{"compound": "monoclinic Rb2Au6Se3S", "space_group": "Cm", "method": "PBEsol", "ΔE_f [eV atom⁻¹]": -0.4}